Calculated properties

According to r2SCAN+SOC, HgTl(110) surface (Pm-3m) (slab thickness = 10.6 Å) (remark: doubtful) has a density of states within about 0.2 eV of the Fermi level of 0.527 states/eV per atom.

At the DFT-PBEsol level, a Sn_Ge center in GeTi2 (I4/mmm) (site fraction 1/10) shows a density of states within about 0.4 eV of the Fermi level of 0.921 states/eV per atom.

At the SevenNet-0 (machine-learned potential) level, a neutral Mn_Rh center (8-fold site) in CuGa2MnRh2Ti2 (P-4m2) (pure-element reservoirs, 32-atom supercell) shows a formation energy of 1.2 eV.

At the HSE12s level, a Zr_Ti center in C11b PdTi2 (site fraction 1/18) shows a density of states within about 0.4 eV of the Fermi level of 0.546 states/eV per atom.

At the DFT-r2SCAN level, Ca2Mg25Ru9Sc18 (Cmmm) (middle dopant pair) shows a shortest distance between the two Ca atoms of 4.566 Å.

At the DFT-r2SCAN level, AlAs8Ga4In3 (Cm) shows a lattice constant a of 27.05 Å, a lattice constant b of 4.121 Å and a lattice constant c of 7.154 Å.

According to rev-vdW-DF2, a neutral N_i center in Ba4In6Sr (P-6m2) (cell size N_atoms = 33) has a density of states within about 0.4 eV of the Fermi level of 0.648 states/eV per atom.

According to GAM, Al4GaN5 (Immm) has a volume of 9 Å³ per atom.

At the MACE-MPA-0 (machine-learned potential) level, SiSn (P21) shows a volume of 24 Å³ per atom.

According to DFT-HSE06, Cl6Cs2MnTl(110) surface (Fm-3m) (slab thickness = 11.2 Å) (remark: doubtful: it includes the strain energy of another functional's geometry) has a surface energy of 0.1 J/m².

According to vdW-DF-C09, I4SSeSr4 (C2/m) has a hole mass (harmonic mean over directions) of 0.603 m_e.

At the PET-OMat-S (machine-learned potential) level, a neutral Fe_Al center in AlCoFe4 (P4/mmm) (pure-element reservoirs, 24-atom supercell) shows a formation energy of 0.5 eV.